According to r2SCAN+rVV10 with HSE06 band edges, the Pm-3m KMgF3(110)/F-43m SiGe(110) interface has a VBM of KMgF3 relative to SiGe of -7.40 eV and a CBM of KMgF3 relative to SiGe of 1.39 eV.
At the r2SCAN+rVV10 with HSE06 band edges level, the P2_1/m HfSe3(001)/P4/nmm SnO(001) interface shows a VBM of HfSe3 relative to SnO of -0.73 eV and a CBM of HfSe3 relative to SnO of -0.15 eV.
According to HSE06 hybrid DFT, the I-42d ZnSiAs2(100)/P-4m2 Si3Ge(110) [diamond structure (100)] interface, coincidence cell 2 (remark: not checked against measurements) has a VBM of ZnSiAs2 relative to Si3Ge of 0.05 eV and a CBM of ZnSiAs2 relative to Si3Ge of 0.91 eV.
According to r2SCAN+rVV10 with dielectric-dependent hybrid r2SCAN band edges, the P-4m2 AlInP2(112) [zincblende (110)]/Fd-3m Si(110) interface, coincidence cell 2 (remark: not checked against measurements) has a VBM of AlInP2 relative to Si of -0.62 eV and a CBM of AlInP2 relative to Si of 0.64 eV.
According to r2SCAN+rVV10 with HSE06 band edges, the R-3m RbTmS2(10-14)/R3m CsGeI3(11-20) interface (remark: 4f levels left out) has a VBM of RbTmS2 relative to CsGeI3 of 0.35 eV and a CBM of RbTmS2 relative to CsGeI3 of 2.46 eV.
At the r2SCAN+rVV10 with HSE06 band edges level, the Cm ScAl3N4(010) [wurtzite (11-20)]/P6_3/mmc AgCoO2(0001) interface shows a VBM of ScAl3N4 relative to AgCoO2 of -1.56 eV and a CBM of ScAl3N4 relative to AgCoO2 of 0.68 eV.
At the r2SCAN+rVV10 with HSE06 band edges level, the I-42m Cu2ZnSiTe4(110)/Pm-3m Ca3SnO(110) interface shows a VBM of Cu2ZnSiTe4 relative to Ca3SnO of -0.74 eV and a CBM of Cu2ZnSiTe4 relative to Ca3SnO of -0.10 eV.
According to r2SCAN+rVV10 with HSE06 band edges, the Fd-3m Gd2Ti2O7(110)/Fd-3m Bi2Sn2O7(110) interface (remark: 4f levels left out) has a VBM of Gd2Ti2O7 relative to Bi2Sn2O7 of -0.44 eV.